First-principles data

r²SCAN ΔSCF on r²SCAN+rVV10 geometries gives a surface Hf atom (bonded to 6 O, and to F of the adsorbate; 1.6 Å below the adsorbate-free surface's top heavy atom) beside intact adsorbed SiF2 on hydroxylated monoclinic HfO2(-111), with 2.3 terminal OH and 2.3 bridging OH per nm² (coverage 0.76 per nm²) (remark: its lab check passed, but had no case like this; its calibration, in a metal, may not carry over; less sure for a transition metal in a compound) an E$_B$(Hf 4f7/2) (adsorbate-free surface E$_{vac}$ = 0, calibrated to one experimental line) of 21.73 eV.